* IrTa–a-SiO2 interface: DFT-r2SCAN (remark: a learned potential made the glass) unrelaxed work of separation 1.654 J/m^2
* Zr2RuAu [P4/mmm]: DFT-r2SCAN modulus of the zirconium nuclear quadrupole coupling e²Qq/h 0.522 MHz, position of the highest-frequency peak in the zirconium NQR spectrum 0.157 MHz, principal EFG component V_zz at the Ru site 1.12 ×10²¹ V/m²
* Au2InGe [R-3m]: DFT-r2SCAN principal EFG component V_zz at the Au site 5.13 ×10²¹ V/m², asymmetry parameter of the electric field gradient at Au 0.00, modulus of the gold nuclear quadrupole coupling e²Qq/h 67.8 MHz, position of the highest-frequency peak in the gold NQR spectrum 33.9 MHz
* niobium arsenide (001) deposited on AuSn4(001): r2SCAN+rVV10 (remark: the work of separation and contact potential missed their lab checks) work per unit area to separate the interface into two free surfaces 1.05 J/m^2, ΔΦ (NbAs relative to AuSn4) 0.08 eV
* Sc2Fe3Si [R-3m]: r2SCAN + spin-orbit coupling orbital contribution to the Fe magnetic moment with spins oriented along the c axis 0.053 Bohr magnetons, orbital moment μ_L of Fe for spins parallel to the a axis 0.044 Bohr magnetons
* MgHf2FeIr2Al2 [P-4m2]: DFT-r2SCAN asymmetry parameter of the electric field gradient at Al 0.01
* amorphous Sb27In7Se66: r2SCAN with HSE06's shift theoretical Tauc band gap 1.470 eV, index of refraction at 1550 nm 3.029
* Y5Si2Bi [I4/mcm], Vac_Bi[0], Bi-rich: DFT-r2SCAN unrelaxed defect formation energy 4.12 eV